{"compound": "rhombohedral Sc2Te3 (scandium sesquitelluride)", "space_group": "R-3c", "method": "HSE06", "calculated E_gap [eV]": 1.0}
{"compound": "tetragonal Fe2Ga2Ge3", "space_group": "I4/mmm", "method": "r2SCAN", "highest magnetic moment on any atom [μ_B]": 2.43, "magnetic polarization J [T]": 0.00, "abs((N_↑ − N_↓)/(N_↑ + N_↓)) at EF [%]": 0.00, "ferromagnetic stabilization energy relative to the lowest competing magnetic order [meV per magnetic atom]": -114}